{"formula": "amorphous SiO2 with an amorphous Al2O3 overlayer", "case": "O atom (bonded to 3 Al at 1.74 to 1.91 Å; 3.6 Å from the defect's centre; 1.5 Å into the amorphous Al2O3 from the interface) at an O vacancy with added 2 F (charge 0; 0.2 Å into the amorphous Al2O3 from the interface) in a stack", "xc": "PBEsol ΔSCF on HSE06 geometries", "remark": "atoms' shifts narrowly missed their lab check; one small model of the interface", "O 1s chemical shift relative to the same atom in the absence of the defect [eV]": -0.38, "initial-state term of ΔEB(O 1s) relative to the same atom in the defect-free model [eV]": -0.41, "screening part of the defect-induced O 1s core-level shift (same atom, with vs. without the defect) [eV]": 0.03}
{"formula": "bare Pt(111)", "case": "O atom (bonded to O, and to Pt of the surface) of intact adsorbed O2, coverage 0.94 per nm²", "xc": "r²SCAN ΔSCF on r²SCAN+rVV10 geometries", "remark": "not checked against measurements", "O 1s BE shift from O with 2 bonded H neighbors in H2O vapor (WF of the adsorbate-free surface added) [eV]": -3.57, "oxygen 1s chemical shift (initial-state part, relative to oxygen bonded to 2 H in H2O vapour, after adding the work function of the surface without adsorbates) [eV]": 2.77, "final-state (FS) term of the O 1s CLS (ref. O bound to 2 H in H2O gas, adsorbate-free surface WF added) [eV]": -6.34}
{"formula": "uncovered (110) face of tantalum", "case": "O atom (bonded to 3 Ta of the surface) of adsorbed atomic O, coverage 0.81 per nm²", "xc": "r²SCAN ΔSCF on r²SCAN+rVV10 geometries", "remark": "not checked against measurements", "O 1s BE shift from O with 2 bonded H neighbors in H2O vapor (WF of the adsorbate-free surface added) [eV]": -4.39, "oxygen 1s chemical shift (initial-state part, relative to oxygen bonded to 2 H in H2O vapour, after adding the work function of the surface without adsorbates) [eV]": 1.43, "final-state (FS) term of the O 1s CLS (ref. O bound to 2 H in H2O gas, adsorbate-free surface WF added) [eV]": -5.82}
{"formula": "ZrHfO4", "sg": "No. 7", "case": "(La_Zr–Y_Zr) defect complex, polar orthorhombic phase, Hf and Zr in alternate (001) planes, charge 0, atom: O with 1 O at 1.50 Å, 1 Zr at 2.20 Å, 1 Y at 2.32 Å and 1 Hf at 2.38 Å, 2.3 Å from the defect", "xc": "PBEsol ΔSCF on r²SCAN geometries", "remark": "such values missed their lab check; less sure, as charge may have moved towards the hole", "ΔEB(O 1s) relative to the same site in the perfect lattice [eV]": 2.71, "O 1s XPS chemical shift vs. the mean of all oxygen sites in the defect-free crystal [eV]": 2.48}
{"formula": "amorphous HfO2 on monolayer WSe2", "case": "O atom (bonded to 3 Hf at 1.97 to 2.20 Å; 5.0 Å from the defect's centre; 3.3 Å into the amorphous HfO2 from the interface) at a Se vacancy with added 2 F (charge -2; 1.2 Å into the monolayer WSe2 from the interface) in a stack", "xc": "HSE06 ΔSCF on HSE06+D3(BJ) geometries", "remark": "atoms' shifts narrowly missed their lab check; one small model of the interface", "O 1s BE shift (reference: mean peak position inside the amorphous HfO2, defect absent) [eV]": -0.22}
{"formula": "amorphous InGaZnO4 with an amorphous Al2O3 overlayer", "case": "O atom (bonded to 2 Al at 1.77 to 1.79 Å and 1 In at 2.01 Å; bonded to the added In; 0.7 Å into the amorphous Al2O3 from the interface) at In on Al's site (charge 0; 1.4 Å into the amorphous Al2O3 from the interface) in a stack", "xc": "r²SCAN ΔSCF on HSE06 geometries", "remark": "atoms' shifts narrowly missed their lab check; one small model of the interface; includes a wider rearrangement of the stack; atoms move off their sites", "O 1s chemical shift relative to the same atom in the absence of the defect [eV]": -0.19}
{"formula": "bare hexagonal La2O3(0001)", "case": "O atom (bonded to H and C, and to La of the surface; donating an H bond to O) of intact adsorbed MeOH, coverage 0.83 per nm²", "xc": "r²SCAN ΔSCF on r²SCAN+rVV10 geometries", "remark": "not checked against measurements; at best metastable, as a reacted form is lower; a little less sure, as it converged slowly", "O 1s core-level shift (CLS) with respect to O bonded to H and C in gas-phase MeOH [eV]": -2.04, "final-state (screening) part of the O 1s shift (relative to O bonded to H and C in gaseous MeOH) [eV]": -2.00}
{"formula": "bare InP(110)", "case": "O atom (bonded to 2 H, and to In of the surface) of intact adsorbed H2O, coverage 0.68 per nm²", "xc": "r²SCAN ΔSCF on r²SCAN+rVV10 geometries", "remark": "not checked against measurements", "O 1s CLS relative to O coordinated to 2 H in an isolated H2O molecule [eV]": -1.61, "O 1s BE shift, initial-state part (reference: O bonded to 2 H in gas-phase H2O) [eV]": 1.74, "final-state component ΔE_final of the O 1s shift from O bonded to 2 H in H2O gas [eV]": -3.35}
{"formula": "amorphous In-Zn-O with In:Zn = 2:1", "case": "O atom (neighbours Zn at 1.92 Å (which has 4 O), In at 2.04 Å (5 O), In at 2.13 Å (6 O); 3.05 Å from the defect) at an O vacancy holding one H (charge -1; as H on metal; the missing O was bonded to 3 In and 1 Zn; nearest metals In at 1.8 Å, In at 2.3 Å, Zn at 2.7 Å, In at 3.7 Å and In at 3.8 Å)", "xc": "r²SCAN ΔSCF", "remark": "not checked against measurements; a learned potential made the glass; it may ionize in a larger cell; metals trap two of the electrons, and in HSE06 such forms are almost never as stable as charge +1; without the cell's charged background, about 0.2 eV higher per unit of positive charge", "O 1s core-level binding energy shift relative to the O average in the defect-free film [eV]": -1.03}
{"formula": "amorphous SiO2 with 4.1 F per nm²", "case": "O atom (bonded to P, and to Si of the surface) of intact adsorbed BuPO3H2, coverage 0.69 per nm²", "xc": "r²SCAN ΔSCF on r²SCAN+rVV10 geometries", "remark": "not checked against measurements; one small patch, and a learned potential made the glass; the surface is metastable, as it has a lower form", "core-level O 1s binding-energy shift (relative to O bonded to P in gaseous BuPO3H2) [eV]": 2.66, "initial-state part of the O 1s shift (relative to O bonded to P in gaseous BuPO3H2) [eV]": 3.43, "final-state (screening) part of the O 1s shift (relative to O bonded to P in gaseous BuPO3H2) [eV]": -0.77}
{"formula": "amorphous Ga-Zn-O with Ga:Zn = 1:2", "case": "O atom (of a hydroxyl; neighbours Ga at 1.94 Å (which has 4 O), Zn at 2.04 Å (4 O), Zn at 2.18 Å (2 O); H at 1.005 Å; 1.01 Å from the defect) at interstitial H (charge -1; as a hydroxyl; nearest metals Ga at 2.5 Å, Zn at 2.6 Å, Zn at 2.7 Å, Zn at 2.8 Å and Ga at 2.8 Å)", "xc": "r²SCAN ΔSCF", "remark": "a learned potential made the glass; metals trap two of the electrons, and in HSE06 such forms are almost never as stable as charge +1; without the cell's charged background, about 0.2 eV higher per unit of positive charge", "O 1s core-level binding energy shift relative to the O average in the defect-free film [eV]": 1.48}
{"formula": "amorphous Al2O3 between TiN(001) electrodes", "case": "O atom (bonded to 3 Al at 1.73 to 1.82 Å; 2.6 Å from the defect's centre; 3.7 Å into the amorphous Al2O3 from the electrode's outer plane) at N on O's site (2.1 Å into the amorphous Al2O3 from the electrode's outer plane) in a stack", "xc": "PBEsol ΔSCF on r²SCAN geometries", "remark": "atoms' shifts narrowly missed their lab check; one small model of the interface; the stack has a lower, rebuilt form; the shift's zero is unsure by a few tenths of an eV", "O 1s core-level shift relative to the mean binding energy 3 to 5.5 Å from the metal in defect-free amorphous Al2O3 [eV]": -0.34, "O 1s binding-energy shift excluding final-state screening, referenced to the average 3 to 5.5 Å from the metal in amorphous Al2O3 without the defect [eV]": -0.28, "final-state relaxation contribution to the O 1s BE shift relative to the average for atoms 3 to 5.5 Å from the metal in pristine amorphous Al2O3 [eV]": -0.06}
{"formula": "amorphous phase of In-Ga-Zn-O with 2:1:2 cation stoichiometry", "case": "O atom (of those within 4 Å) whose 1s level changes most at interstitial H (charge -1)", "xc": "r²SCAN ΔSCF", "remark": "not checked against measurements; a learned potential made the glass; without the cell's charged background, about 0.2 eV higher per unit of positive charge; some sites aren't minima in HSE06; some sites include a lasting rearrangement of the glass; most sites probably have a lower form", "O 1s XPS binding energy shift from the oxygen average of the defect-free film, mean of the 4 sites coordinated to 1 In and 3 Zn [eV]": -0.38}
{"formula": "(0001) Al0.25Ga0.75N capped with Al2O3", "case": "O atom (bonded to 2 Al at 1.82 to 1.86 Å and 1 Ga at 2.06 Å; 2.8 Å from the defect's centre; 0.8 Å into the amorphous Al2O3 from the interface at the Ga face (0001) of Al0.25Ga0.75N) at an N vacancy with added F (charge 0; 0.6 Å into the Al0.25Ga0.75N from the interface at the Ga face (0001) of Al0.25Ga0.75N) in a stack", "xc": "r²SCAN ΔSCF on HSE06 geometries", "remark": "atoms' shifts narrowly missed their lab check; one small model of the interface; the glass has partly ordered", "O 1s BE shift (reference: mean peak position inside the amorphous Al2O3, defect absent) [eV]": -0.24}
{"formula": "uncovered (100) face of copper", "case": "O atom (bonded to 2 O) of intact adsorbed O3, coverage 0.99 per nm²", "xc": "r²SCAN ΔSCF on r²SCAN+rVV10 geometries", "remark": "not checked against measurements; at best metastable, as a reacted form is lower", "core-level O 1s binding-energy shift (relative to O bonded to 2 O in gaseous O3, after adding the adsorbate-free surface's work function) [eV]": -10.45, "initial-state part of the O 1s shift (relative to O bonded to 2 O in gaseous O3, after adding the adsorbate-free surface's work function) [eV]": -5.46, "final-state (screening) part of the O 1s shift (relative to O bonded to 2 O in gaseous O3, after adding the adsorbate-free surface's work function) [eV]": -4.99}
{"formula": "AlN(10-10) (clean surface)", "case": "O atom (bonded to C, and to Al of the surface; O-C 1.33 Å, O-surface Al 1.77 Å; one of 2 alike) of intact adsorbed Mo(CO)6, coverage 1.08 per nm²", "xc": "HSE06 ΔSCF on r²SCAN+rVV10 geometries", "remark": "not checked against measurements; a bond of the surface opens", "shift in O 1s binding energy from O bonded to C in gaseous hexacarbonylmolybdenum [eV]": -3.87}
{"formula": "Ir(111)-(2×2) with 0.25 ML of O in fcc sites", "case": "O atom (bonded to N) of intact adsorbed Co(CO)3(NO), coverage 0.98 per nm²", "xc": "PBEsol ΔSCF on r²SCAN+rVV10 geometries", "remark": "not checked against measurements; partly dissociated, with a bond stretched by over 18%; at best metastable, as a reacted form is lower", "BE(O 1s) + Φ(adsorbate-free surface) − BE(O 1s, O bonded to N in Co(CO)3(NO) gas) [eV]": -3.43}
{"formula": "a-HfO2 on monolayer WS2", "case": "O atom (bonded to 1 O at 1.44 Å and 1 Hf at 2.02 Å with an angle of 107°; 0.0 Å from the defect's centre; 2.5 Å into the amorphous HfO2 from the interface) at an O dangling bond (backed by one Hf) (charge +1; 2.5 Å into the amorphous HfO2 from the interface) in a stack", "xc": "HSE06 ΔSCF on HSE06+D3(BJ) geometries", "remark": "atoms' shifts narrowly missed their lab check; one small model of the interface; atoms move off their sites", "O 1s chemical shift relative to the same atom in the absence of the defect [eV]": 1.78}
{"formula": "beta-Ga2O3", "case": "(Hf_Ga–Li_Ga) defect complex, charge -1, on the Ga site with 6 O at 1.94 to 2.07 Å, atom: O with 1 Ga at 1.81 Å, 1 Hf at 1.94 Å and 1 Li at 2.13 Å, 1.9 Å from the defect", "xc": "HSE06 ΔSCF on r²SCAN geometries", "remark": "such values missed their lab check", "ΔEB(O 1s) relative to the same site in the perfect lattice [eV]": -0.75, "O 1s XPS chemical shift vs. the mean of all oxygen sites in the defect-free crystal [eV]": -0.98}
{"formula": "amorphous SiO2 between Mo(110) electrodes with 1.8 more O per nm²", "case": "O atom (bonded to 2 Si at 1.64 to 1.66 Å with an angle of 123°; 2.8 Å from the defect's centre; 3.2 Å into the amorphous SiO2 from the electrode's outer plane) at N on O's site (1.5 Å outside the electrode's outer plane) in a stack", "xc": "PBEsol ΔSCF on r²SCAN geometries", "remark": "atoms' shifts narrowly missed their lab check; one small model of the interface; the stack has a lower, rebuilt form", "O 1s chemical shift relative to the same atom in the absence of the defect [eV]": -0.28, "initial-state term of ΔEB(O 1s) relative to the same atom in the defect-free model [eV]": -0.17, "screening part of the defect-induced O 1s core-level shift (same atom, with vs. without the defect) [eV]": -0.11}
{"formula": "SiO2 on (11-20)-oriented SiC (4H polytype)", "case": "O atom (bonded to 2 Si at 1.63 to 1.64 Å with an angle of 129°; 2.7 Å from the defect's centre; 0.5 Å into the amorphous SiO2 from the interface) at N on C's site with added H (charge 0; 2.1 Å into the 4H-SiC from the interface) in a stack", "xc": "HSE06 ΔSCF", "remark": "atoms' shifts narrowly missed their lab check; one small model of the interface", "O 1s BE shift (reference: mean peak position inside the amorphous SiO2, defect absent) [eV]": -0.56}
{"formula": "amorphous phase of In-Ga-Zn-O with 2:1:3 cation stoichiometry", "case": "O atom (neighbours Ga at 1.85 Å (which has 4 O), Zn at 2.06 Å (4 O), Zn at 2.13 Å (4 O), In at 2.17 Å (6 O); 2.68 Å from the defect) at an O vacancy with one H 2.2 Å away (charge -1; as H on metal; the missing O was bonded to 1 Ga and 2 Zn; the metals nearest to the vacant site are In at 1.6 Å, In at 1.8 Å, Ga at 2.5 Å, Zn at 2.6 Å and Zn at 3.2 Å)", "xc": "r²SCAN ΔSCF", "remark": "not checked against measurements; a learned potential made the glass; the structure isn't a minimum in HSE06; metals trap two of the electrons, and in HSE06 such forms are almost never as stable as charge +1; includes a lasting rearrangement of the glass; without the cell's charged background, about 0.2 eV higher per unit of positive charge", "O 1s core-level binding energy shift relative to the O average in the defect-free film [eV]": 0.36}
{"formula": "monoclinic ZrO2", "sg": "No. 14", "case": "Au_Zr center, charge +1, atom: O with 1 Au at 1.98 Å and 2 Zr at 2.12 to 2.15 Å, 2.0 Å from the defect", "xc": "HSE06 ΔSCF on r²SCAN geometries", "remark": "such values missed their lab check", "ΔEB(O 1s) relative to the same site in the perfect lattice [eV]": 1.09, "O 1s XPS chemical shift vs. the mean of all oxygen sites in the defect-free crystal [eV]": 0.84}
{"formula": "amorphous Al2O3 with an amorphous ZrO2 overlayer", "case": "O atom (bonded to 4 Zr at 2.08 to 2.40 Å; 2.6 Å from the defect's centre; 6.0 Å into the amorphous ZrO2 from the interface) at an O vacancy (charge +2; 5.7 Å into the amorphous ZrO2 from the interface) in a stack", "xc": "HSE06 ΔSCF", "remark": "atoms' shifts narrowly missed their lab check; one small model of the interface; includes a wider rearrangement of the stack", "O 1s BE shift (reference: mean peak position inside the amorphous ZrO2, defect absent) [eV]": 0.32}